Computed values

GGA-PBE run on NbW2Si6 (C2/m), (100) face, 12.0 Å thin film finished: density of states within about 0.2 eV of the Fermi level = 0.521 states/eV per atom
GGA-PBEsol run on Zn2SSe (R3m), neutral vacant Se site (site 1 of 2), vs. pure elements, 32 atoms/cell finished: formation energy = 3.4 eV
GGA-PBEsol run on Ge2N2O (Cmc21) (remark: doubtful: it includes the strain energy of another functional's geometry) finished: formation energy = -0.6 eV/atom
MS2 run on Cr2TaNbSe8 (Pm) finished: density of states within about 0.4 eV of the Fermi level = 0.277 states/eV per atom, spin polarisation near the Fermi level = 2.96 %, largest spin moment on one atom = 2.571 μB
GGA-PBEsol run on MoPt2-type VNi2, (001) face, 11.3 Å thin film finished: surface energy = 3.1 J/m2
r2SCAN meta-GGA run on HfTiV4H8 (I-4) finished: density = 6.674 g/cm³, mean distance to the nearest neighbour = 1.816 Å, lattice constant a = 5.293 Å, lattice constant c = 7.784 Å, mean distance from Hf to its 8 nearest neighbours = 2.027 Å, mean distance from Ti to its 8 nearest neighbours = 1.936 Å
DFT-LDA run on WSSe (R3m), two-dimensional structure, 3-layer (remark: doubtful) finished: ionization potential = 5.8 eV
SCAN run on Cd2TiSnO6 (R3), Sb substituting for Cd (site 1 of 2), 1 in 8 (remark: doubtful: it includes the strain energy of another functional's geometry) finished: substitution energy = 2.1 eV
PET-OMat-S+D3(BJ) (machine-learned potential) run on Ga2AlAs2Sb (Cm), Sb-site Bi, on 1 of 6 sublattice sites finished: substitution energy = 0.5 eV
revTPSS run on MgCd3O4 (Pm-3m) (remark: doubtful: the cell and its end members may not have kept one structure) finished: energy of mixing from MgO and CdO in the Fm-3m structure = 93.48 meV/atom
vdW-DF-cx run on In2GaAl2As5 (R3m), (11-20) face, 8.3 Å thin film (remark: doubtful: it includes the strain energy of another functional's geometry) finished: surface energy = 0.7 J/m2
MACE-MPA-0 (machine-learned potential) run on ReWMo2P4As4 (P1) finished: transverse speed of sound in a polycrystal = 3.132 km/s, elastic Debye temperature = 414.6 K